DFT results

Li1 Ni1 Pd2 (space group P4/mmm) by GGA-PBEsol (remark: the magnetic order is undecided) -> total magnetic moment per atom 0.1 μB per atom
Sn2GeAs4 (space group P-42m) by r²SCAN+rVV10 -> total magnetic moment per atom 0.0 μB per atom
Cl1 H2 N1 Rb2 (space group Pmn21) by r²SCAN+rVV10 -> total magnetic moment per atom 0.0 μB per atom
Al1 In2 N2 (space group P-4) by r2SCAN meta-GGA -> total magnetic moment per atom 0.0 μB per atom
rock-salt YP by r²SCAN+rVV10 -> total magnetic moment per atom 0.0 μB per atom
Cl1 Ho1 O1 (space group R-3m) by r²SCAN+rVV10 (remark: 4f moments left out) -> total magnetic moment per atom 0.0 μB per atom
Al4 La1 Rh1 Si2 Y1 (space group P4/nmm) by r2SCAN meta-GGA -> total magnetic moment per atom 0.0 μB per atom
As4 Rh1 (space group C2/c) by r²SCAN+rVV10 -> total magnetic moment per atom 0.0 μB per atom
Sc2TiAl (space group I4/mmm) by r2SCAN meta-GGA -> total magnetic moment per atom 0.0 μB per atom
Ge3 N5 Ti1 (space group R3m) by r2SCAN meta-GGA (remark: the magnetic order is undecided) -> total magnetic moment per atom 0.1 μB per atom
CaCl2 (space group Pbca) by r2SCAN meta-GGA -> total magnetic moment per atom 0.0 μB per atom
Hg4 K1 Sb1 Te3 (space group P-43m) by r²SCAN+rVV10 -> total magnetic moment per atom 0.0 μB per atom
MgZnMo2N4 (space group R3m) by r2SCAN meta-GGA -> total magnetic moment per atom 0.0 μB per atom
Co1 Sn1 Th1 (space group P-62m) by GGA-PBEsol -> total magnetic moment per atom 0.0 μB per atom
Mn1 Ni1 Sc6 (space group Imm2) by r2SCAN meta-GGA -> total magnetic moment per atom 0.0 μB per atom
Co1 Ni1 S4 Sn1 (space group Imma) by r²SCAN+rVV10 -> total magnetic moment per atom 0.1 μB per atom
Bi2 Co2 O5 (space group Iba2) by r²SCAN+U+rVV10 -> total magnetic moment per atom 0.0 μB per atom
Mo1 Te5 Ti2 V1 (space group C2/m) by r²SCAN+rVV10 -> total magnetic moment per atom 0.0 μB per atom
Mn2 Pd3 S6 (space group P-3m1) by r2SCAN meta-GGA -> total magnetic moment per atom 0.0 μB per atom
Ba1 Rh2 Si2 (space group P21/c) by r2SCAN meta-GGA -> total magnetic moment per atom 0.0 μB per atom
Ba1 Cu3 O5 Sb1 (space group Immm) by r2SCAN meta-GGA -> total magnetic moment per atom 0.0 μB per atom
Co1 Fe2 Ni2 Pt1 (space group P4/mmm) by r2SCAN meta-GGA -> total magnetic moment per atom 1.6 μB per atom
Au1 Ta1 Te5 W1 (space group P63mc) by r²SCAN+rVV10 -> total magnetic moment per atom 0.0 μB per atom
Bi4O5S (space group C2/m) by r²SCAN+rVV10 -> total magnetic moment per atom 0.0 μB per atom